Computed values

ZnGeP₂O₈ (C2/m, #12), temperature: 300; Boltzmann equation in PET-MAD (on a structure that the potential relaxed and DFT didn't); phonon mean-free-path at a normalised accumulated thermal conductivity of 0.5 at room temperature (Peierls–Boltzmann equation, ML interatomic potential) 3.8 nm
chalcopyrite CdGeAs₂ (I-42d, #122), temperature: 300, grain: 50; Boltzmann equation in PET-MAD (on a structure that the potential relaxed and DFT didn't); phonon mean-free-path at a normalised accumulated thermal conductivity of 0.5 at room temperature (Peierls–Boltzmann equation, ML interatomic potential) 224.8 nm; average lattice thermal conductivity at room temperature for a grain size of 50 nm (BTE, machine-learning potential) 2.6 W/(m K)